Computed values

Calculations on SnGa<sub>2</sub>ZnN<sub>4</sub> (space group Pm) with PET-OMAD-S (machine-learned potential) yield a ΔE<sub>f</sub> of -0.30 eV atom⁻¹.
Experiment gives FeS (hexagonal) at ambient pressure an ordered moment of 4 μB (for Fe, neutron diffraction). Calculations on FeS (space group P-6m2) (at 6 GPa) with PBEsol+SOC (remark: not the ground state) yield a DOS near E<sub>F</sub> (about ±0.2 eV) of 0.987 states/eV per atom, a largest local magnetic moment (spin contribution) of 1.867 μ_B and a maximum on-site orbital magnetic moment (absolute value) of 0.039 μ_B.